Task: estimate the r²SCAN+rVV10 result for a neutral As atom on N's site in bare AlN(0001) with a (2×2) Al adatom reconstruction (computational cell spanning 1.00 nm^2).
Answer: Hirshfeld charge of the As atom (in the sixth atomic layer) -0.19 e